Computed values

Task: estimate the HSE06 result for interstitial H near the interface of nitrided SiO2 on Si0.75Ge0.25(110) strained to Si (0.5 Å into the amorphous SiO2 from interface 1, bonded to 1 N at charge +1, bonded to 1 Si at charge -1) (remark: one site in one model; the H stays a proton, with its electrons on the stack's own atoms; this method missed its lab check).
Answer: isotropic part of the 29Si hyperfine tensor at the atom with the largest spin, charge state 0 -115.9 MHz